Calculated properties

With r²SCAN, we obtain for the (110) surface of NaO3Cl (P213) (9.3 Å film) a surface energy of 0.32 J/m².
With HSE06, we obtain for the (110) surface plane of intermetallic Ba$_{3}$Mg$_{4}$La (P4/mmm, #123) (14.6 Å thin film) a density of states within about 0.2 eV of the Fermi level of 0.911 states/eV per atom.
Calculations on a neutral H$_{i}$ center in intermetallic CrPt$_{6}$Au (P4/mmm, #123) (supercell size: 32 atoms) with r²SCAN yield a largest shift of a host atom of 0.103 Å.
With HSE06, we obtain for a neutral v$_{Sc}$ center (4-fold site) in scandium copper sulfide Sc$_{5}$CuS$_{8}$ (F-43m, #216) (28-atom supercell, referenced to the pure elements) (remark: doubtful: it includes the strain energy of another functional's geometry) a defect formation energy of 8.79 eV.